{"formula": "Ba1 Ga2 Ir1 Rh1", "sg": "I-4m2", "xc": "PET-OMat-S (machine-learned potential)", "elastic stiffness constant C44 [GPa]": 36.70, "νH": 0.220, "longitudinal wave velocity of the polycrystalline aggregate [km s⁻¹]": 3.399, "vt (polycrystal) [km s⁻¹]": 2.037, "θD from elastic constants [K]": 241.6}
{"formula": "Be1 Br1 Cl2 Cs1", "sg": "Cc", "case": "+2.4% axial strain along [100] at fixed cross-section", "xc": "r²SCAN", "average nearest-neighbor distance [Å]": 2.351, "minimum first-shell coordination distance d_min of Cs [Å]": 3.556, "longest Cs bond length in the first coordination shell [Å]": 3.685}
{"formula": "Cs1 In1 Te2", "sg": "I-4m2", "xc": "SG4", "lowest Γ-point phonon frequency excluding acoustic modes (imaginary reported as negative) [cm^-1]": 45.80}
{"formula": "As2 Co1 La1 Ru1", "sg": "I-4m2", "xc": "r²SCAN", "basal-plane resistivity due to electron-phonon scattering at 300 K [μΩ·cm]": 47.95, "300 K lattice-scattering resistivity along c [μΩ·cm]": 28.34, "EPC constant λ": 0.428, "electron mean free path λ (300 K) [nm]": 5.063}
{"formula": "Al1 As1 Bi1 In1", "sg": "P-4m2", "xc": "r²SCAN", "ρ [g/cm3]": 5.871, "average nearest-neighbor distance [Å]": 2.637, "unit-cell parameter a [Å]": 4.384, "c-axis lattice parameter [Å]": 12.53, "average nearest-neighbor distance at the 4-coordinate Bi site [Å]": 2.787}
{"formula": "Ge6 Pd1 Pt1 Sr2", "sg": "Amm2", "xc": "optB88-vdW", "density of states N(E) averaged over approximately EF ± 0.2 eV [states/eV per atom]": 0.370}
{"formula": "Ag4 K1 Rb3 Se4", "sg": "I4mm", "xc": "r²SCANh", "volume per atom [Å3/atom]": 27.7}
{"formula": "Au1 Ca2 P1", "sg": "R3m", "xc": "GGA-PBEsol", "lowest Γ-point phonon frequency excluding acoustic modes (imaginary reported as negative) [cm^-1]": 76.96}
{"formula": "Al1 B3 N4", "sg": "P-4m2", "case": "uniaxial strain ∥ [110]: +3%", "xc": "G0W0+BSE", "589 nm refractive index with excitonic contributions included": 2.157}
{"formula": "Sc2Au3In2", "sg": "R-3m", "case": "on the lattice of Sc2Rh3In2", "xc": "optB88-vdW", "density of states N(E) averaged over approximately EF ± 0.2 eV [states/eV per atom]": 0.545}
{"formula": "As1 Cu1 In1 O4", "sg": "I-4", "xc": "MGGAC", "remark": "doubtful: a missing or small moment may come from starting with too little spin, or none", "calculated bandgap energy [eV]": 0.00}
{"formula": "Ge2 Hf1 Ni2 Pd1", "sg": "P4mm", "case": "biaxially strained by +3% in the (001) plane", "xc": "WC", "density of states N(E) averaged over approximately EF ± 0.2 eV [states/eV per atom]": 0.937}
{"formula": "C2H2O4", "sg": "P21/c", "case": "at 3 GPa", "xc": "HSE06+D3(BJ)", "calculated direct band gap [eV]": 5.186}
{"formula": "Fe1 Ge1 La3", "sg": "P4mm", "xc": "PET-OMat-S (machine-learned potential)", "remark": "without LO-TO splitting", "maximum zone-center phonon frequency (no LO-TO splitting) [cm^-1]": 171}
{"formula": "Ag3 S1 Se3 Ta1", "sg": "R3m", "case": "biaxially strained by -0.75% in the (0001) plane", "xc": "GGA-PBEsol", "lowest Γ-point phonon frequency excluding acoustic modes (imaginary reported as negative) [cm^-1]": 42.30, "mean high-frequency relative permittivity": 5.625, "mean long-wavelength refractive index": 2.372}
{"formula": "Cs1 La1 S2", "sg": "P63/mmc", "case": "constrained to the CsTbS2 lattice", "xc": "HSE06", "calculated direct band gap [eV]": 3.159}
{"formula": "As2 Co4 P2 S3 Se1", "sg": "P1", "xc": "evGW0@PBEsol", "calculated bandgap energy [eV]": 1.42}
{"formula": "Hf3 Zn1", "sg": "P4/mmm", "xc": "r²SCAN", "density of states N(E) averaged over approximately EF ± 0.2 eV [states/eV per atom]": 0.870, "average band velocity magnitude at EF [10⁵ m/s]": 3.253, "orientationally averaged unscreened plasma frequency [eV]": 4.127, "Drude ħω_p (ab-plane component) [eV]": 4.608, "unscreened plasma frequency along c [eV]": 2.937, "directionally averaged resistivity–mean free path product [10⁻¹⁶ Ω m²]": 11.85}
{"formula": "Ag2 Ca1 Se2", "sg": "P-3m1", "xc": "PBEsol+D3(BJ)", "effective mass of electrons [m_0]": 0.11}
{"formula": "PbMn2I6", "sg": "C2/m", "xc": "HSE06", "calculated bandgap energy [eV]": 3.30}
{"formula": "Hg1 Mg5 O6", "sg": "P-3m1", "xc": "rSCAN", "effective mass of electrons [m_0]": 0.62}
{"formula": "C2 Hf1 N2 Ti3", "sg": "Cmmm", "xc": "optB88-vdW", "remark": "doubtful: it includes the strain energy of another functional's geometry", "E_f [eV atom⁻¹]": -1.52}
{"formula": "Ba2FeLi", "sg": "R3m", "xc": "PET-OMat-S (machine-learned potential)", "remark": "not the ground state", "volume per atom [Å3/atom]": 39.0}
{"formula": "Lu2 Mg1 N1", "sg": "P63/mmc", "xc": "GGA-PBEsol", "remark": "without LO-TO splitting", "maximum zone-center phonon frequency (no LO-TO splitting) [cm^-1]": 418}